ordered In₀.₈Ga₀.₂P (100) (Imm2), t_film = 6.1 Å by HSE06@PBE → valence band maximum below the vacuum level 5.64 eV
TaNbO₅ (010) (P2₁/m), t_film = 3.8 Å by PBEsol → valence band maximum below the vacuum level 6.77 eV
MgZnO2 (P3m1), (11-20) surface, 4.9 Å film by PBE → valence band maximum below the vacuum level 5.69 eV
CaCd₂P₂ (11-20) (P-3m1), t_film = 8.6 Å by PBEsol+D3(BJ) → valence band maximum below the vacuum level 4.35 eV
Mg3SeTe2 (P63mc), (10-10) surface, 3.9 Å film by PBE → valence band maximum below the vacuum level 5.68 eV
ordered In₀.₂Ga₀.₈As (100) (I-4), t_film = 4.6 Å by HSE06 → valence band maximum below the vacuum level 5.03 eV
alpha-calcium difluoride (111), t_film = 18.8 Å by LDA → valence band maximum below the vacuum level 8.41 eV; vs experiment: CaF2 (Fm-3m): ionisation energy = 11.96 eV (printed as work function, Fermi energy plus half the gap)
NaNbO3 (R3c), (11-20) surface, 10.8 Å film by HSE06@PBE → valence band maximum below the vacuum level 7.72 eV